First-principles data

The reaction O-[C3H9Si]* + Ru(dmpd)2 → O-Ru(dmpd)* + [C3H9Si]dmpd (Ru(dmpd)2 = bis(2,4-dimethylpentadienyl)ruthenium) at a full inhibitor layer of (dimethylamino)trimethylsilane (bound by SiMe3(NMe2) + H* → SiC3H9* + C2H7N; 0.7 per nm²) on methylated a-SiO2 (SiOCH model) with 2.8 Si-CH3 and 1.4 OH per nm² (1.45 nm² supercell, gas pressure 10 Pa) was studied in transition-state theory on ωB97M-V//r²SCAN+rVV10 (remark: not checked against measurements; from a constrained structure, not a true saddle; one patch of a glass that a learned potential made; the final products' energy is unknown; the slab may have a lower form; with estimated vibrations), where its common logarithm of the net per-site reaction rate in s⁻¹ at 150 °C, competition from other reactions ignored equals -28.0, its common logarithm of the net per-site reaction rate in s⁻¹ at 250 °C, competition from other reactions ignored equals -22.8 and its common logarithm of the net per-site reaction rate in s⁻¹ at 350 °C, competition from other reactions ignored equals -19.3.